At the DFT (r2SCAN) level, an O atom (bonded to 1 In and 2 Ga; 3.10 Å from the defect) at an O vacancy holding two H (charge +2; as one H on metal and a hydroxyl; the missing O was bonded to 1 In, 1 Ga and 1 Zn; nearest metals Zn at 1.9 Å, Ga at 2.0 Å, In at 2.5 Å, Ga at 2.7 Å and Ga at 3.1 Å) in amorphous InGaZnO4 (remark: not checked against measurements; a learned potential made the glass; without the cell's charged background, about 0.2 eV higher per unit of positive charge; with the core hole its sign may differ) shows an initial-state O 1s binding-energy shift (relative to its element's mean in the defect-free film) of 0.14 eV and an initial-state O 1s binding-energy shift (relative to the same atom without the defect) of 0.24 eV.